Simulation summary

Ta8Si [I4/mmm] by r2SCAN (remark: doubtful: the cell is unstable against strain in DFT) → C11 215.0 GPa, C12 236.9 GPa, C13 164.1 GPa, C33 278.2 GPa, C44 93.90 GPa